Calculated properties

Formula & Space group & System & Method & Remark & Result \\
\hline
amorphous HfO2 and amorphous SiO2 between TiN(001) electrodes with 1.7 more O per nm² & - & Ti atom (bonded to 6 N at 1.72 to 2.54 Å; bonded to the added N; 0.4 Å outside the electrode's outer plane against the amorphous SiO2) at N on O's site (2.1 Å into the amorphous SiO2 from the electrode's outer plane) in a stack & LAK ΔSCF on r²SCAN geometries & atoms' shifts narrowly missed their lab check; one small model of the interface; the stack has a lower, rebuilt form & XPS binding-energy shift of Ti 2p from the same atom's defect-free value -0.74 eV \\
2H-MoS2 & P63/mmc & Se on S's site next to Ti on Mo's site, 2H polytype, at the measured lattice, charge -2, atom: Ti with 5 S at 2.40 Å and 1 Se at 2.52 Å, part of the defect & r²SCAN ΔSCF & such values missed their lab check, which had only other elements & ΔEB(Ti 2p) relative to Ti_Mo (q = -2) -0.03 eV; initial-state Ti 2p binding-energy shift with respect to the Ti_Mo defect with charge -2 -0.02 eV; final-state component of the Ti 2p CLS (vs. Ti_Mo with q = -2) -0.01 eV \\
HZO (HfZrO4) & Pc & defect pair of the hydrogen interstitial and titanium incorporated on the hafnium sublattice, polar orthorhombic phase, Hf and Zr in alternate (001) planes, charge +1, atom: Ti with 7 O at 1.97 to 2.23 Å and 1 H at 2.34 Å, part of the defect & PBEsol ΔSCF on r²SCAN geometries & such values missed their lab check, which had only other elements & ΔEB(Ti 2p) relative to Ti_Hf (q = 0) 0.33 eV \\
tetragonal SrTiO3 & I4/mcm & Al on Ti's site next to a vacancy of O, charge +1, on the O site with 2 Ti at 1.96 Å and 4 Sr at 2.76 Å, atom: Ti with 5 O at 1.78 to 1.93 Å, 2.1 Å from the defect & HSE06 ΔSCF on r²SCAN geometries & such values missed their lab check, which had only other elements & Ti 2p core-level shift (CLS) referenced to the ideal bulk crystal -0.38 eV \\
monoclinic HfO2 & P21/c & Ti on Hf's site next to interstitial N, charge +3, atom: Ti with 6 O at 1.84 to 2.34 Å and 1 N at 2.29 Å, part of the defect & HSE06 ΔSCF on r²SCAN geometries & such values missed their lab check, which had only other elements & ΔEB(Ti 2p) relative to Ti_Hf (q = 0) 0.16 eV \\
wurtzite AlN & P63mc & Ti on Al's site next to Y on Al's site, charge +1, atom: Ti with 4 N at 1.88 to 1.96 Å, part of the defect & PBEsol ΔSCF on r²SCAN geometries & such values missed their lab check, which had only other elements & ΔEB(Ti 2p) relative to Ti_Al (q = +1) -0.18 eV \\
orthorhombic Hf0.5Zr0.5O2 thin film between (111)-oriented TiN electrodes & - & Ti atom (bonded to 4 N at 2.02 to 2.11 Å and 1 O at 2.11 Å; 3.0 Å from the defect's centre; in the electrode's outer plane that the polarization points towards) at a Ti vacancy (in the electrode's outer plane that the polarization points towards) in a stack & r²SCAN ΔSCF & atoms' shifts narrowly missed their lab check; one small model of the interface; atoms move off their sites; the stack's own moments are left out & XPS binding-energy shift of Ti 2p from the same atom's defect-free value -0.07 eV \\
(010)-oriented monoclinic ZrO2 between two (001)-oriented TiN electrodes with O added at an areal density of 5.5 nm⁻² & - & Ti atom (bonded to 5 N at 2.04 to 2.33 Å, 1 O at 2.12 Å and 1 Cl at 2.48 Å; bonded to the added Cl; in the electrode's outer plane) at interstitial Cl (2.3 Å into the monoclinic ZrO2(010) from the electrode's outer plane) in a stack & r²SCAN ΔSCF & atoms' shifts narrowly missed their lab check; one small model of the interface & XPS binding-energy shift of Ti 2p from the same atom's defect-free value -0.02 eV \\
hafnon (hafnium orthosilicate) & - & defect pair of titanium incorporated on the hafnium sublattice and phosphorus incorporated on the silicon sublattice, charge +1, atom: Ti with 8 O at 2.01 to 2.43 Å, part of the defect & r²SCAN ΔSCF & such values missed their lab check, which had only other elements & ΔEB(Ti 2p) relative to Ti_Hf (q = 0) 0.43 eV; initial-state Ti 2p binding-energy shift with respect to the Ti_Hf defect with charge 0 0.41 eV; final-state component of the Ti 2p CLS (vs. Ti_Hf with q = 0) 0.02 eV \\